Simulation summary

When the (001) surface of diamond-cubic Ge [Fd-3m] (7.2 Å film, hydrogen-capped) is calculated with LDA, the ionization energy is 5.03 eV. When Na₂Mn₂PAs [No. 99] is calculated with LDA, the density of states within about 0.4 eV of the Fermi level is 0.595 states/eV per atom, the spin polarisation near the Fermi level is -18.69 % and the largest spin moment on one atom is 1.888 μB. We ran HSE06@PBE on a (101̄0) surface slab of zinc telluride (ca. 11 Å thick, outermost tellurium exchanged for selenium) and found that its electron affinity is 3.50 eV. We ran HSE06@PBE on CdInGaO₄ [No. 74] and found that its calculated band gap is 2.45 eV.